DFT results

formula	space group	system	theory	remark	result
ditantalum carbide	P-3m1	vacancy-mediated migration of Ti, Ta-substitutional, in a pair with V_Ta, rich limits at Δμi = 0 or zero vacancy formation energy, whichever is reached first, without other compounds	optB86b-vdW on r2SCAN geometries	the same calculation in r2SCAN missed its lab check; diffusion in real samples may be far faster	activation energy of diffusion with equilibrium vacancies (Ta-rich) 8.58 eV; activation energy of diffusion with equilibrium vacancies (C-rich) 7.59 eV
RuAl	Pm-3m	Mo migration by the vacancy mechanism, starting from Mo on Ru's site and a vacancy of Ru, whose lowest pair has Mo moved to Al's site, rich limits set by the pure elements or spontaneous vacancies, ignoring other compounds	PBEsol on r2SCAN geometries	the same calculation in r2SCAN missed its lab check; an upper bound; diffusion in real samples may be far faster	activation energy of diffusion with equilibrium vacancies (Ru-rich) 4.03 eV; activation energy of diffusion with equilibrium vacancies (Al-rich) 2.78 eV
tungsten monocarbide	P-6m2	vacancy-mediated migration of vanadium, W-substitutional, in a pair with V_W, rich limits at Δμi = 0 or zero vacancy formation energy, whichever is reached first, without other compounds	optB86b-vdW on r2SCAN geometries	the same calculation in r2SCAN missed its lab check; diffusion in real samples may be far faster	activation energy of diffusion with equilibrium vacancies (W-rich) 10.11 eV; activation energy of diffusion with equilibrium vacancies (C-rich) 9.62 eV
nickel disilicide	Fm-3m	vacancy-mediated migration of Sn, Si-substitutional, in a pair with V_Si, rich limits at Δμi = 0 or zero vacancy formation energy, whichever is reached first, without other compounds	PBEsol on r2SCAN geometries	the same calculation in r2SCAN missed its lab check; an upper bound; diffusion in real samples may be far faster	activation energy of diffusion with equilibrium vacancies (Ni-rich) 0.91 eV; activation energy of diffusion with equilibrium vacancies (Si-rich) 1.58 eV
aluminium	Fm-3m	vacancy-mediated migration of Co, substituting for Al, as a complex with a vacant Al site	RPBE on r2SCAN geometries	the same calculation in r2SCAN missed its lab check on differences between solutes	activation energy of diffusion with equilibrium vacancies 1.84 eV; activation energy of diffusion at a fixed vacancy concentration 1.29 eV
niobium(IV) carbide	Fm-3m	vacancy-mediated migration of Ir, Nb-substitutional, in a pair with V_Nb, rich limits at Δμi = 0 or zero vacancy formation energy, whichever is reached first, without other compounds	optB86b-vdW on r2SCAN geometries	the same calculation in r2SCAN missed its lab check; diffusion in real samples may be far faster	activation energy of diffusion with equilibrium vacancies (Nb-rich) 7.44 eV; activation energy of diffusion with equilibrium vacancies (C-rich) 7.32 eV
tantalum monocarbide	Fm-3m	vacancy-mediated migration of Pd, C-substitutional, in a pair with V_C, rich limits at Δμi = 0 or zero vacancy formation energy, whichever is reached first, without other compounds	optB86b-vdW on r2SCAN geometries	the same calculation in r2SCAN missed its lab check; diffusion in real samples may be far faster	activation energy of diffusion with equilibrium vacancies (Ta-rich) 3.15 eV; activation energy of diffusion with equilibrium vacancies (C-rich) 3.74 eV
ruthenium monosilicide	Pm-3m	vacancy-mediated migration of Hf, Ru-substitutional, in a pair with V_Ru, rich limits at Δμi = 0 or zero vacancy formation energy, whichever is reached first, without other compounds	PBEsol on r2SCAN geometries	the same calculation in r2SCAN missed its lab check; may not be converged with the cell's size; an upper bound; diffusion in real samples may be far faster	activation energy of diffusion with equilibrium vacancies (Ru-rich) 4.80 eV; activation energy of diffusion with equilibrium vacancies (Si-rich) 3.88 eV
gold	Fm-3m	vacancy-mediated migration of Ti, substituting for Au, as a complex with a vacant Au site	PBEsol on r2SCAN geometries	the same calculation in r2SCAN missed its lab check on differences between solutes; sensitive to the numerical settings; a moment differs between the k-meshes	activation energy of diffusion with equilibrium vacancies 1.93 eV; activation energy of diffusion at a fixed vacancy concentration 1.27 eV
titanium monocarbide	Fm-3m	vacancy-mediated migration of Be, C-substitutional, in a pair with V_C, rich limits at Δμi = 0 or zero vacancy formation energy, whichever is reached first, without other compounds	PBEsol on r2SCAN geometries	the same calculation in r2SCAN missed its lab check; diffusion in real samples may be far faster	activation energy of diffusion with equilibrium vacancies (Ti-rich) 2.01 eV; activation energy of diffusion with equilibrium vacancies (C-rich) 2.68 eV
dipalladium silicide	P-62m	vacancy-mediated migration of Cd, Pd-substitutional, in a pair with V_Pd, rich limits at Δμi = 0 or zero vacancy formation energy, whichever is reached first, without other compounds	PBEsol on r2SCAN geometries	the same calculation in r2SCAN missed its lab check; diffusion in real samples may be far faster	activation energy of diffusion with equilibrium vacancies (Pd-rich) 3.02 eV; activation energy of diffusion with equilibrium vacancies (Si-rich) 1.87 eV
titanium tantalum nitride TiTaN2	I41/amd	vacancy-mediated migration of In, ordered alloy, substitutional on the N site, paired with a N vacancy	optB86b-vdW on r2SCAN geometries	the same calculation in r2SCAN missed its lab check; diffusion in real samples may be far faster	activation energy of diffusion with equilibrium vacancies (against N2) 3.89 eV
molybdenum hemicarbide	Pbcn	vacancy-mediated migration of Ge, replacing molybdenum, paired with a molybdenum vacancy, axes a < c < b, rich limits from the pure elements or spontaneous vacancy formation, competing compounds not considered	optB86b-vdW on r2SCAN geometries	the same calculation in r2SCAN missed its lab check; diffusion in real samples may be far faster	activation energy of diffusion with equilibrium vacancies (Mo-rich) 5.09 eV; activation energy of diffusion with equilibrium vacancies (C-rich) 4.82 eV
molybdenum mononitride	Pnma	vacancy-mediated migration of Os, Mo-site substitution plus Mo vacancy, b < c < a cell convention, element-rich limits at the elemental phases or spontaneous vacancy onset, ignoring other compounds	PBEsol on r2SCAN geometries	the same calculation in r2SCAN missed its lab check; the perfect host can distort, which makes this less sure; diffusion in real samples may be far faster	activation energy of diffusion with equilibrium vacancies (Mo-rich) 4.00 eV; activation energy of diffusion with equilibrium vacancies (N-rich) 2.93 eV
ScAl intermetallic	Pm-3m	vacancy-mediated migration of Cr, Al-substitutional, in a pair with V_Al, rich limits at Δμi = 0 or zero vacancy formation energy, whichever is reached first, without other compounds	RPBE on r2SCAN geometries	the same calculation in r2SCAN missed its lab check; the whole cell distorts, so it may depend on the cell's size; an upper bound; diffusion in real samples may be far faster	activation energy of diffusion with equilibrium vacancies (Sc-rich) 2.88 eV; activation energy of diffusion with equilibrium vacancies (Al-rich) 3.75 eV
Ni2Al3	P-3m1	Au migration by the vacancy mechanism, on Ni's site, paired with a vacancy of Ni, rich limits set by the pure elements or spontaneous vacancies, ignoring other compounds	RPBE on r2SCAN geometries	the same calculation in r2SCAN missed its lab check; the whole cell distorts, so it may depend on the cell's size; an upper bound; diffusion in real samples may be far faster	activation energy of diffusion with equilibrium vacancies (Ni-rich) 4.34 eV; activation energy of diffusion with equilibrium vacancies (Al-rich) 2.85 eV
Ni2Si	Pnma	Al migration by the vacancy mechanism, on Ni's site, paired with a vacancy of Ni, axes b < a < c, rich limits set by the pure elements or spontaneous vacancies, ignoring other compounds	RPBE on r2SCAN geometries	the same calculation in r2SCAN missed its lab check; diffusion in real samples may be far faster	activation energy of diffusion with equilibrium vacancies (Ni-rich) 2.18 eV; activation energy of diffusion with equilibrium vacancies (Si-rich) 1.41 eV
titanium silicocarbide	P63/mmc	vacancy-mediated migration of La, substituting for Si, as a complex with a vacant Si site	DFT-r2SCAN	this method missed its lab check; diffusion in real samples may be far faster	activation energy of diffusion with equilibrium vacancies (against bulk Si) 2.65 eV
Hf	P63/mmc	Ir migration by the vacancy mechanism, on Hf's site, paired with a vacancy of Hf	DFT-r2SCAN	this method missed its lab check on differences between solutes	activation energy of diffusion with equilibrium vacancies 3.31 eV; activation energy of diffusion at a fixed vacancy concentration 0.79 eV
CoSi2	Fm-3m	Os migration by the vacancy mechanism, on Co's site, paired with a vacancy of Co, rich limits set by the pure elements or spontaneous vacancies, ignoring other compounds	RPBE on r2SCAN geometries	the same calculation in r2SCAN missed its lab check; an upper bound; diffusion in real samples may be far faster	activation energy of diffusion with equilibrium vacancies (Co-rich) 3.92 eV; activation energy of diffusion with equilibrium vacancies (Si-rich) 2.69 eV
molybdenum monophosphide	P-6m2	vacancy-mediated migration of Ta, Mo-substitutional, in a pair with V_Mo, rich limits at Δμi = 0 or zero vacancy formation energy, whichever is reached first, without other compounds	DFT-r2SCAN	this method missed its lab check; a structure wasn't relaxed in its final electronic state; diffusion in real samples may be far faster	activation energy of diffusion with equilibrium vacancies (Mo-rich) 6.33 eV; activation energy of diffusion with equilibrium vacancies (P-rich) 4.92 eV
rhenium	P63/mmc	vacancy-mediated migration of Ir, substituting for Re, as a complex with a vacant Re site	optB86b-vdW on r2SCAN geometries	the same calculation in r2SCAN missed its lab check on differences between solutes	activation energy of diffusion with equilibrium vacancies 5.63 eV; activation energy of diffusion at a fixed vacancy concentration 2.30 eV
Ru2Al3	I4/mmm	In migration by the vacancy mechanism, on Al's site, paired with a vacancy of Al, rich limits set by the pure elements or spontaneous vacancies, ignoring other compounds	PBEsol on r2SCAN geometries	the same calculation in r2SCAN missed its lab check; an upper bound; diffusion in real samples may be far faster	activation energy of diffusion with equilibrium vacancies (Ru-rich) 3.09 eV; activation energy of diffusion with equilibrium vacancies (Al-rich) 4.21 eV
OsAl	Pm-3m	Si migration by the vacancy mechanism, starting from Si on Os's site and a vacancy of Os, whose lowest pair has Si moved to Al's site, rich limits set by the pure elements or spontaneous vacancies, ignoring other compounds	RPBE on r2SCAN geometries	the same calculation in r2SCAN missed its lab check; an upper bound; diffusion in real samples may be far faster	activation energy of diffusion with equilibrium vacancies (Os-rich) 2.69 eV; activation energy of diffusion with equilibrium vacancies (Al-rich) 1.97 eV
tantalum metal	Im-3m	vacancy-mediated migration of Sb, substituting for Ta, as a complex with a vacant Ta site	RPBE on r2SCAN geometries	the same calculation in r2SCAN missed its lab check on differences between solutes	activation energy of diffusion with equilibrium vacancies 3.43 eV; activation energy of diffusion at a fixed vacancy concentration 0.48 eV
ZrSi2	Cmcm	Co migration by the vacancy mechanism, on Zr's site, paired with a vacancy of Zr, axes c < a < b, rich limits set by the pure elements or spontaneous vacancies, ignoring other compounds	PBEsol on r2SCAN geometries	the same calculation in r2SCAN missed its lab check; diffusion in real samples may be far faster	activation energy of diffusion with equilibrium vacancies (Zr-rich) 6.64 eV; activation energy of diffusion with equilibrium vacancies (Si-rich) 4.36 eV
wolfram	Pm-3n	vacancy-mediated migration of Sn, substituting for W, as a complex with a vacant W site	optB86b-vdW on r2SCAN geometries	the same calculation in r2SCAN missed its lab check on differences between solutes	activation energy of diffusion with equilibrium vacancies 5.95 eV; activation energy of diffusion at a fixed vacancy concentration 2.34 eV
tantalum mononitride	P-62m	vacancy-mediated migration of Pt, Ta-substitutional, in a pair with V_Ta, rich limits at Δμi = 0 or zero vacancy formation energy, whichever is reached first, without other compounds	RPBE on r2SCAN geometries	the same calculation in r2SCAN missed its lab check; may not be converged with the cell's size; diffusion in real samples may be far faster	activation energy of diffusion with equilibrium vacancies (Ta-rich) 5.53 eV; activation energy of diffusion with equilibrium vacancies (N-rich) 3.56 eV
NbN	P-6m2	Ni migration by the vacancy mechanism, on Nb's site, paired with a vacancy of Nb, rich limits set by the pure elements or spontaneous vacancies, ignoring other compounds	optB86b-vdW on r2SCAN geometries	the same calculation in r2SCAN missed its lab check; diffusion in real samples may be far faster	activation energy of diffusion with equilibrium vacancies (Nb-rich) 5.93 eV; activation energy of diffusion with equilibrium vacancies (N-rich) 3.26 eV
zirconium mononitride	Fm-3m	vacancy-mediated migration of Rh, Zr-substitutional, in a pair with V_Zr, rich limits at Δμi = 0 or zero vacancy formation energy, whichever is reached first, without other compounds	optB86b-vdW on r2SCAN geometries	the same calculation in r2SCAN missed its lab check; diffusion in real samples may be far faster	activation energy of diffusion with equilibrium vacancies (Zr-rich) 5.40 eV; activation energy of diffusion with equilibrium vacancies (N-rich) 2.59 eV
niobium disilicide	P6222	vacancy-mediated migration of Pd, Si-substitutional, in a pair with V_Si, rich limits at Δμi = 0 or zero vacancy formation energy, whichever is reached first, without other compounds	DFT-r2SCAN	this method missed its lab check; diffusion in real samples may be far faster	activation energy of diffusion with equilibrium vacancies (Nb-rich) 2.27 eV; activation energy of diffusion with equilibrium vacancies (Si-rich) 3.07 eV